First-principles data

At the HISS level, a Ge(Zn) center in zinc-blende ZnS (F-43m) (spin state with total moment 1 μB for defect charge +1 and 0 μB for defect charge 0) (remark: this method missed its lab check) shows a transition level ε(+/0) measured from the VBM of 1.98 eV and a transition level ε(+/0) measured down from the CBM of 1.94 eV.
According to DD-r2SCAN, the (W(Hf) + V(Hf)) complex in monoclinic hafnia (P21/c) (total magnetic moment 1 μB for q = +1 and 0 μB for q = 0, metastable configuration at q = 0) (remark: one charge is never the lowest (negative U)) has a transition level ε(+/0) measured from the VBM of 2.23 eV and a transition level ε(+/0) measured down from the CBM of 4.35 eV.
At the DFT-HSE06 level, the (Se(As) + V(As)) complex in zinc-blende gallium(III) arsenide (F-43m) (spin state with total moment 0 μB for defect charge 0 and 1 μB for defect charge -1) (remark: one charge is never the lowest (negative U); the same atoms are lower as another defect; it has rearranged away from the named sites) shows a transition level ε(0/−) measured from the VBM of 0.88 eV and a transition level ε(0/−) measured down from the CBM of 0.47 eV.
According to DFT-HSE06, a Cd(Ge) center in quartz-type germania (remark: not converged with the cell's size; the carriers may be the host's own; a charge may not be stable; the host's gap may be too narrow) has a transition level ε(4+/3+) measured from the VBM of 0.62 eV and a transition level ε(4+/3+) measured down from the CBM of 4.96 eV.
At the DD-RSH-CAM level, a Cr(i) center in luzonite Ga0.75Al0.25As (ordered alloy) (remark: a lower state may be missing; a less sure level; less sure for a partly filled d or f shell; a charge may not be stable; this method missed its lab check) shows a transition level ε(2+/+) measured from the VBM of 0.20 eV and a transition level ε(2+/+) measured down from the CBM of 1.69 eV.
According to DFT-HSE06, an Al(Y) center in cubic yttria (Ia-3) (Y site in a shell of 6 O, mean radius 2.28 Å, charge states 0 and -1 with net moments of 0 μB and 1 μB respectively) has a transition level ε(0/−) measured from the VBM of 5.31 eV and a transition level ε(0/−) measured down from the CBM of 0.35 eV.
At the DD-RSH-CAM level, Sb on Se's site in Ge4SeS3 (P-1) (an ordered alloy) (remark: may be too deep; a less sure level; this method missed its lab check) shows a transition level ε(+/0) measured from the VBM of 0.11 eV and a transition level ε(+/0) measured down from the CBM of 1.46 eV.
At the r2SCAN with HSE06 band edges + a polaron self-interaction correction level, a Li(Al) center in magnesium aluminum oxide spinel (Fd-3m) (remark: the host's gap may be too narrow) shows a transition level ε(−/2−) measured from the VBM of 2.78 eV and a transition level ε(−/2−) measured down from the CBM of 4.41 eV.
At the DFT-r2SCAN level, Mo_i in amorphous TiSi2O6 (ensemble mean over amorphous models, lowest-energy site in each) (remark: not checked against measurements; a learned potential made the glass) shows a transition level ε(3+/2+) measured from the VBM of 1.74 eV and a transition level ε(2+/+) measured from the VBM of 2.45 eV.
At the DD-r2SCAN level, the (Be(Si) + Mg(Si)) complex in 4H-silicon carbide (both on k sites of Si, spin moment 0 μB in charge state -2 and 1 μB in charge state -3, metastable in charge state -3) (remark: the spin is unsure; the pair isn't bound at some charges) shows a transition level ε(2−/3−) measured from the VBM of 1.65 eV and a transition level ε(2−/3−) measured down from the CBM of 1.85 eV.
At the DFT-HSE06 level, Fe on Zr's site in Pb2ZrTiO6 (R3m) (remark: less sure for a partly filled d or f shell; the host's gap is unsure; this method missed its lab check) shows a transition level ε(+/−) measured from the VBM of 0.44 eV, a transition level ε(+/−) measured down from the CBM of 3.48 eV, a transition level ε(−/2−) measured from the VBM of 2.44 eV and a transition level ε(−/2−) measured down from the CBM of 1.48 eV.
According to HSE06 on r2SCAN geometries, Zn_i in amorphous GeO2 (ensemble mean over amorphous models, lowest-energy site in each) (remark: not checked against measurements; a learned potential made the glass) has a transition level ε(2+/0) measured from the VBM of 3.12 eV.
According to DFT-r2SCAN, substitutional vanadium in cubic diamond (carbon) (spin state with total moment 1 μB for defect charge 0 and 2 μB for defect charge -1) (remark: this method missed its lab check) has a transition level ε(0/−) measured from the VBM of 2.51 eV and a transition level ε(0/−) measured down from the CBM of 1.85 eV.
According to r2SCAN+rVV10 with HSE06 band edges, vanadium substituting for Bi in α-bismuth(III) telluride (remark: spin-orbit coupling matters here, and is left out; less sure for a partly filled d or f shell; this method missed its lab check) has a transition level ε(0/−) measured from the VBM of 0.31 eV and a transition level ε(0/−) measured down from the CBM of 0.53 eV.
According to HISS, an Au(Zn) center in wurtzite zinc(II) oxide (spin state with total moment 0 μB for defect charge +1 and 1 μB for defect charge 0) (remark: this method missed its lab check) has a transition level ε(+/0) measured from the VBM of 1.48 eV and a transition level ε(+/0) measured down from the CBM of 1.98 eV.
At the PBEsol on r2SCAN geometries level, Ni_i in amorphous Zn2SiO4 (ensemble mean over amorphous models, lowest-energy site in each) (remark: not checked against measurements; a learned potential made the glass; charge or spin leaves the guest in some cells; inside a band) shows a transition level ε(0/−) measured from the VBM of 2.73 eV.
At the DFT-HSE06 level, the (Mg(Zr) + Y(Zr)) complex in baddeleyite (zirconium dioxide) (lowest-energy structure taken separately for each charge) (remark: its two charges lie on unlike sites or axes; not checked against measurements) shows a transition level ε(0/−) measured from the VBM of 1.12 eV, a d(ET − EV)/dp, 0/-1 level of -5 meV/GPa and a pressure coefficient of EC − ε(0/-1) of 1 meV/GPa.
At the DFT-HSE06 level, the (Li(Ga) + Sn(Ga)) complex in wurtzite gallium(III) nitride (P63mc) (lowest-energy structure taken separately for each charge) (remark: not checked against measurements) shows a transition level ε(0/−) measured from the VBM of 0.86 eV, a d(ET − EV)/dp, 0/-1 level of -7 meV/GPa and a pressure coefficient of EC − ε(0/-1) of 45 meV/GPa.
At the rev-vdW-DF2 level, Si_Se defect in a free-standing 1T-ZrSe2 monolayer (remark: depends on the cell's size; such values missed their lab check) shows a transition level ε(+/0) measured from the VBM of 0.34 eV, a transition level ε(+/0) measured down from the CBM of 0.11 eV and a charge-state transition energy E(+1/0) on the absolute vacuum scale of -5.42 eV.
According to DFT-HSE06, the (Ca(Al) + Cl(O)) complex in sapphire (aluminum oxide) (lowest-energy structure taken separately for each charge) (remark: not checked against measurements) has a transition level ε(+/0) measured from the VBM of 0.84 eV, a d(ET − EV)/dp, +1/0 level of -4 meV/GPa and a pressure coefficient of EC − ε(+1/0) of 55 meV/GPa.
At the DFT-HSE06 level, Si on Al's site next to a vacancy of As in zinc-blende AlAs (F-43m) (in its lowest form at each charge) (remark: the pair may not be bound; not checked against measurements) shows a transition level ε(2+/0) measured from the VBM of 0.92 eV, a d(ET − EV)/dp, +2/0 level of -75 meV/GPa and a pressure coefficient of EC − ε(+2/0) of 53 meV/GPa.
According to DD-r2SCAN, a Sr(La) center in rhombohedral perovskite LAO (lowest-energy structure taken separately for each charge) (remark: not checked against measurements) has a transition level ε(+/0) measured from the VBM of 0.50 eV.
According to PBEsol on r2SCAN geometries, an added Ag atom in a-SiOCN (11% H) (ensemble mean over amorphous models, lowest-energy site in each) (remark: not checked against measurements; the glass is a bond-switching model) has a transition level ε(+/−) measured from the VBM of 2.16 eV.
According to G0W0 from r2SCAN + r2SCAN+rVV10 relaxation energies, Pt on Zn's site in MgZnSe2 (P-4m2) (an ordered alloy) (remark: spin-orbit coupling matters here, and is left out; less sure for a partly filled d or f shell; the host's gap may be too narrow; not converged with the cell's size; not checked against measurements) has a transition level ε(−/2−) measured from the VBM of 2.76 eV.